## In2Ga2PSb3 (C2)
PET-MAD-S 1.6+D3(BJ) (machine-learned potential) results
polycrystalline shear modulus in the Voigt-Reuss-Hill approximation: 27.98 GPa
aggregate Young's modulus Y (VRH): 71.19 GPa
maximum zone-centre phonon frequency ω_max of the modelled cell: 331.1 cm^-1
Poisson's ratio (Voigt–Reuss–Hill average): 0.272
hardness (Vickers, empirical estimate): 4.225 GPa
polycrystalline longitudinal sound velocity: 4.024 km s⁻¹

## GaAl3N2As2 (R3m), Si substituting for N (next to 3 Al and 1 Ga), 1 in 8
SCAN results
remark: doubtful: it includes the strain energy of another functional's geometry
ΔE_sub: 1.79 eV

## RuCoSi2 (100) (P21), 9.2 Å film
DFT-LDA results
work function φ: 4.56 eV

## AgMg3, (0001) film, about 12 Å thick, with Zn for the outermost Ag
GGA-PBE results
work function φ: 3.40 eV

## ordered In0.25Sc0.75N (Pmm2), Mg dopant on a Sc site (Mg_Sc) (site 3 of 3), under +2% of biaxial strain in the (001) plane ({10-10} on the underlying hexagonal axes), 1 in 12
r2SCAN meta-GGA results
ΔE_sub: 3.52 eV

## zinc blende CdS (F-43m)
GGA-PBEsol results
calculated band gap: 1.01 eV
experiment: band gap = 2.42 eV (sphalerite, 298 K)

## PdCo2IrSi8 (P2/m)
MACE-MPA-0 (machine-learned potential) results
average volume per atom: 14.3 A^3/atom

## BN, zinc at the boron position in a sheet, in-plane ε_xx = ε_yy = +1.6%, 1/16 substitution
DFT-LDA results
total spin magnetic moment of the cell: 1 μ_B
maximum local spin moment: 0.221 μ_B

## GaAlS3 (001) (C2/m), 6.9 Å film
GGA-PBE results
surface energy γ: 0.54 J/m²

## NaCdSb (Pnma), neutral Cd vacancy defect (Vac_Cd), 24-atom cell, from the pure elements
GGA-PBEsol results
ΔEf: 1.09 eV

## Pb2HfTiO6 (I4mm)
DFT-LDA results
calculated band gap: 2.25 eV

## cubic GaAs (110), 4.1 Å film
GGA-PBE results
electron affinity: 3.73 eV
experiment: electron affinity = 4.07 eV (single crystal, (110) face, photoelectric threshold minus gap)

## IrCu2Al3 (100) (Cmmm), 4.2 Å film
r2SCAN meta-GGA results
density of states N(E) averaged over approximately EF ± 0.2 eV: 0.335 states/eV per atom

## YIn3N4 (Pm-3m), neutral In antisite on the Y site (In_Y), 32-atom cell, from the pure elements
MACE-MPA-0 (machine-learned potential) results
ΔEf: 3.62 eV

## ZnCdNi4O8 (F-43m)
GGA-PBEsol results
mass per unit volume: 6.257 g/cm3
avg. NN distance rNN: 1.954 Å
lattice parameter a: 8.310 Å
Zn–neighbour distance averaged over the 4 closest atoms: 1.999 Å
Cd–neighbour distance averaged over the 4 closest atoms: 2.100 Å

## ZnAl2P2I2 (Fmm2)
PET-MAD-S 1.6+D3(BJ) (machine-learned potential) results
remark: without LO-TO splitting
highest-frequency Γ mode without LO–TO splitting: 462 cm^-1